Computed values

FrCs₃Br₄ (Cmmm), (010) plane strained biaxially by -2.25%, remaining dimensions unchanged by r2SCAN (remark: without LO-TO splitting) -> highest phonon wavenumber at q = 0 (without LO–TO splitting) 91 1/cm